Calculated properties

* Zr4HfAlN6 (space group #12): vdW-DF-C09 N(E) within ~0.4 eV of E_F 0.274 states/eV per atom
* Ti2Rh2Co2ZnAl (space group #115): DFT-LDA N(E) within ~0.4 eV of E_F 0.626 states/eV per atom